Simulation summary

With perturbation theory (r2SCAN), we obtain for alpha-GeTe (temperature: 600, bands: hse06, carriers: electrons, doping: 19) an electronic contribution to the dielectric constant as entered in AMSET of 31.2. Calculations on Zn3In8Sn3N14 (P21) with r2SCAN+rVV10 yield a D_calc of 6.80 g/cc, a signed distance to the hull of all other phases (positive above) of 6 meV atom⁻¹ and a cohesive energy (E_coh) of 3.85 eV per atom. Calculations on MgCu4P2 (P42/mnm) with r²SCAN yield a D_calc of 5.98 g/cc, a signed distance to the hull of all other phases (positive above) of 10 meV atom⁻¹, a cohesive energy (E_coh) of 3.70 eV per atom and a N(E_F) of 0.14 per eV per atom. With r²SCAN, we obtain for NiBeSi (Pnma) an incompressibility of 178 GPa. With r2SCAN+U, we obtain for LaCu2O4 (Pmmm) a G of 43 GPa and a Young's modulus of elasticity of 116 GPa. Calculations on Sr2AlSiBO7 (P21, monoclinic) with r²SCAN yield a high-frequency dielectric constant ε_∞ of 2.87, a lowest zone-center optical phonon frequency of 90 cm⁻¹ and a highest Γ-point phonon frequency including LO–TO splitting of 1179 cm⁻¹. With r²SCAN, we obtain for Y4BS3 (Pm-3m) a D_calc of 4.66 g/cc and a N(E_F) of 0.234 per eV per atom. Calculations on ZnB4N4 (P-3m1, trigonal) with r2SCAN+rVV10, for the best-conducting or the mean polarisation yield a photon energy at which the interband ε_2 reaches 1 for the best-conducting or the mean polarization of 0.38 eV and a lowest plasmon energy for the most conductive or the average polarisation of 1.59 eV. With r²SCAN, we obtain for Fe3Sb (Pm-3n, cubic) a D_calc of 8.60 g/cc, a signed distance to the hull of all other phases (positive above) of 107 meV atom⁻¹, a cohesive energy (E_coh) of 4.03 eV per atom and a N(E_F) of 0.62 per eV per atom. Calculations on rocksalt PbTe with HSE06 with spin-orbit coupling where it matters, averaged at 300 K yield an average hole effective mass (HSE06) of 0.06 m0. Experimentally, it has a hole mass of 0.14 m_e (halite, density-of-states). Calculations on the (112) surface of In3SbSe2 (I4/mmm) with r2SCAN+rVV10 yield a workfunction of 4.28 eV. With r²SCAN, we obtain for ordered W0.75Mo0.25S2 (P-6m2, hexagonal) a high-frequency dielectric constant ε_∞ (r2SCAN) of 10.92.